Computed values

Zn5TaZr4 in P4/mmm, No. 123; r²SCAN; average Bader volume of Zr: 16.6 Å³; average Bader volume of Ta: 17.9 Å³; average Bader volume of Zn: 18.8 Å³
Ga3AgMg in P21/m, No. 11; r²SCAN; average Bader volume of Mg: 7.0 Å³; average Bader volume of Ag: 23.3 Å³; average Bader volume of Ga: 20.0 Å³
Ir4HfY3 in P4/mmm, No. 123; r²SCAN; average Bader volume of Y: 13.7 Å³; average Bader volume of Hf: 12.2 Å³; average Bader volume of Ir: 25.3 Å³
C15H20O2 in Cc, No. 9; r2SCAN+rVV10; average Bader volume of C: 9.5 Å³; average Bader volume of H: 6.8 Å³; average Bader volume of O: 17.8 Å³